Computed values

When Fe2P-type Pd$_{2}$Ge is calculated with DFT-r2SCAN, the formation energy is -0.5 eV/atom.
When AuCuSn$_{2}$ [#164] is calculated with PET-OMAD-S (machine-learned potential), the lowest optical phonon at the zone centre (negative if imaginary) is 34.96 cm⁻¹.
When NbRh$_{2}$Zn [#139] is calculated with PET-MAD-S 1.6 (machine-learned potential) (remark: doubtful: it relaxed to a cell whose proportions differ from the given one's by over 8%), the lowest optical phonon at the zone centre (negative if imaginary) is 139.7 cm⁻¹.
We ran DFT-HSE06 on the CrSnO$_{4}$(100) surface [#119] (3.8 Å thick film) and found that its calculated band gap is 2.3 eV.
When Pd$_{2}$AgSn [#123] is calculated with SG4, the density of states within about 0.4 eV of the Fermi level is 0.457 states/eV per atom.
When the point defect Ti$_{\mathrm{Zr}}$ in ZrCuGe [#62] (1 in every 8 substituted) is calculated with DFT-r2SCAN, the density of states within about 0.4 eV of the Fermi level is 0.427 states/eV per atom.
When CuIn$_{2}$AsTe$_{2}$ [#119] is calculated with DFT-r2SCAN, the lattice constant a is 4.383 Å and the lattice constant c is 18.57 Å.
We ran DFT-PBEsol on Ti4C2SnPb [P2/m] and found that its longitudinal speed of sound in a polycrystal is 5.417 km/s, its transverse speed of sound in a polycrystal is 2.955 km/s and its elastic Debye temperature is 397.6 K.
We ran DFT-PBEsol on Ba$_{2}$SrSn$_{2}$Sb$_{4}$ [#12] and found that its volume is 34 Å³/atom.
When the point defect V$_{\mathrm{Ga}}^{0}$ (site 2 of 2) in ordered Mg$_{0.5}$Zn$_{0.5}$Rh$_{2}$Ga [#123] (32-atom supercell) is calculated with EV93, the density of states within about 0.4 eV of the Fermi level is 0.479 states/eV per atom.
When the CaYPd$_{4}$Al$_{2}$(11$\bar{2}$0) surface [#187] (6.5 Å thick film) is calculated with mBEEF (remark: doubtful: it includes the strain energy of another functional's geometry), the surface energy is 1.2 J/m2.
We ran M06-SX on ZnCd$_{5}$Se$_{3}$Te$_{2}$S [#6] and found that its calculated band gap is 1.4 eV.
When the Ta$_{2}$V$_{2}$CN$_{3}$(11$\bar{2}$0) surface [#156] (7.8 Å thick film) is calculated with DFT-PBEsol, the work function is 4.0 eV.
When the point defect N$_{\mathrm{O}}$ (site 2 of 2) in Mg$_{2}$VO$_{3}$ [#71] (1 in every 18 substituted) is calculated with DFT-r2SCAN (remark: doubtful), the net spin moment of the cell is 0.002 μB and the largest spin moment on one atom is 2.282 μB.
We ran DFT (LDA) on a neutral H interstitial in Ti6GaSn2 [P31m] (27-atom cell, from the pure elements) (remark: doubtful: it includes the strain energy of another functional's geometry) and found that its formation energy is -1.1 eV.
When LiSn$_{2}$BiSe$_{4}$ [#10] is calculated with rev-vdW-DF2, the calculated gap between filled and empty levels is 0.000 eV.
We ran DFT-r2SCAN on the point defect La$_{\mathrm{Sr}}$ in SrYNi$_{2}$Ge$_{4}$ [#5] (1 in every 4 substituted) and found that its lattice constant a is 4.227 Å, its lattice constant b is 16.97 Å, its lattice constant c is 4.141 Å, its mean distance from the doped site to its 15 nearest neighbours is 3.235 Å and its change in volume per atom is -0.169 %.
We ran PBEsol+D3(BJ) on the point defect Pb$_{\mathrm{P}}$ in a sheet of LiAlP$_{2}$S$_{6}$ (1 in every 8 substituted) and found that its net spin moment of the cell is 0.978 μB and its largest spin moment on one atom is 0.117 μB.
We ran DFT-PBEsol on the point defect Zn$_{\mathrm{Cu}}$ (site 1 of 4) in Mg$_{3}$ZrCu$_{8}$ [#156] (1 in every 24 substituted) and found that its density of states within about 0.4 eV of the Fermi level is 0.420 states/eV per atom.
When the point defect Xe$_{\mathrm{i}}^{0}$ in LiCa$_{2}$NSe [#123] (40-atom cell, chemical potentials of the pure elements) is calculated with AM05 (remark: doubtful: it includes the strain energy of another functional's geometry), the formation energy is 6.0 eV.
When the point defect S$_{\mathrm{N}}$ in In$_{4}$NP$_{2}$As [#25] (1 in every 4 substituted) is calculated with SG4, the density of states within about 0.4 eV of the Fermi level is 0.117 states/eV per atom.
When the La$_{6}$GaSb$_{2}$(10$\bar{1}$0) surface [#189] (7.4 Å thick film) is calculated with DFT-r2SCAN, the density of states within about 0.2 eV of the Fermi level is 1.665 states/eV per atom.
When Zr2NiS4 [Cm] is calculated with DFT-HSE06, the lattice constant a is 13.24 Å, the lattice constant b is 3.679 Å, the lattice constant c is 6.294 Å, the density is 4.546 g/cm³, the mean distance to the nearest neighbour is 2.358 Å and the β of the conventional cell is 118.3 °.
When AgZnGa [P3m1] is calculated with HSE03, the density of states within about 0.4 eV of the Fermi level is 0.309 states/eV per atom.